Simulation summary

Hf₅Ga₃B (No. 193)
functional: DFT (r2SCAN)
plasma frequency: 2.84 eV
vF,rms: 3.33 ×10⁵ m/s
product of electrical resistivity ρ and carrier mean free path λ: 21.6 ×10⁻¹⁶ Ω m²
minimum plasma frequency: 1.67 eV
ωp,max: 4.31 eV
best-axis ρλ: 10.1 ×10⁻¹⁶ Ω m²

Cs₃BiSc₂Te₆ (No. 12)
functional: r2SCAN+rVV10
EFG Vzz (Bi): -8.45 ×10²¹ V/m²
electric field gradient asymmetry η at the bismuth nucleus: 0.11
magnitude of the Bi quadrupole coupling constant: 86.3 MHz
highest nuclear quadrupole resonance frequency of bismuth: 14.4 MHz
EFG Vzz (Sc): 0.30 ×10²¹ V/m²
electric field gradient asymmetry η at the scandium nucleus: 0.28

Rb₃Na₂MgF₉ (No. 164)
functional: DFT (r2SCAN)
average Bader volume of Rb: 24.3 Å^3
average Bader volume of Na: 7.4 Å^3
average Bader volume of Mg: 4.3 Å^3
average Bader volume of F: 15.8 Å^3

SrPtAuAl₂ (No. 129)
functional: DFT (r2SCAN)
average volume per atom: 20.5 Å³/atom